Computed values

Crystal, System, Functional, Remark, Result
oxygen vacancy (V_O) close to the interface between amorphous Al2O3 and amorphous InGa3Zn2O8, "layer: amorphous InGa3Zn2O8, distance from interface 1: 5.0 Å, bonded atoms: 2 Ga + 2 Zn", HSE06 hybrid DFT, one site in one model; the glass itself may hold the carrier; includes a wider rearrangement of the stack; not converged with the cell's size; a lower structure may be missing; this method missed its lab check, defect level (+2/0) above E_V of a-InGa3Zn2O8 2.54 eV; CTL (+2/0) depth below the a-InGa3Zn2O8 CBM 0.32 eV; defect level (+2/0) above E_V of a-Al2O3 2.31 eV; CTL (+2/0) depth below the a-Al2O3 CBM 3.13 eV
V_O+NH near the interface of amorphous HfO2 on amorphous InGa3Zn2O8, 0.7 Å into the a-InGa3Zn2O8 from interface 1, TASK, one site in one model; a metastable level in HSE06; the glass itself may hold the carrier; the passivant doesn't stay bonded at the defect; includes a wider rearrangement of the stack; the same calculation in HSE06 missed its lab check, defect level (+2/+1) above E_V of a-InGa3Zn2O8 1.99 eV